First-principles data

Q: What does TASK give for chalcopyrite-type BeSiP₂?
A: The calculated Eg^dir − Eg (TASK) is 0.01 eV.

Task: estimate the hybrid DFT (HSE06) result for monoclinic Ba₃Be₄Si₄B₄O₂₁ (Pc).
Answer: calculated direct gap Eg^dir 8.03 eV

Q: What does r²SCAN+U give for calcite-type chromium(III) borate (temperature: 300)?
A: The 4-phonon to total scattering rate ratio τ_4ph⁻¹/τ_tot⁻¹ for heat-carrying modes (phonon BTE, r2SCAN+U, 300 K) is 2.7 % and the MFP above which phonons contribute half of κL at 300 K from the Boltzmann transport equation with r²SCAN+U is 73.9 nm.

Task: estimate the r²SCAN+rVV10 result for the (102) monoclinic Ba₂Sr₂AsPH₂ surface (P2₁).
Answer: γ_surf 0.64 J/m^2

Q: What does hybrid DFT (HSE06) give for tetragonal Al₃AsP₂ (I4̄m2)?
A: The calculated direct gap Eg^dir is 2.56 eV, the calculated electronic band gap Eg with SOC included is 2.10 eV, the volumetric mass density is 2.83 g/cm3 and the ΔE vs. competing phases is 7 meV/atom.

Task: estimate the SCAN result for orthorhombic calcium indium sulfide (CaIn₂S₄) (Cccm).
Answer: enthalpy of formation -1.16 eV atom⁻¹

Task: estimate the r²SCAN+rVV10 result for the (131) surface of YGe2Si (Cmcm).
Answer: γ_surf 1.15 J/m^2

Task: estimate the DFT (r2SCAN) result for Li4SiSb3 (Im-3m).
Answer: volumetric mass density 4.47 g/cm3, ΔE vs. competing phases 268 meV/atom, cohesion energy 2.56 eV atom⁻¹ and N(EF) 0.31 per eV per atom